crystal  space group  system  functional  volume per atom [Å^3/atom]
CdZnAl4O8  R3m  -  r2SCAN+rVV10  10.0
InCu2Ta  Fm-3m  (110) biaxial strain, ε = +2%  PBEsol  15.3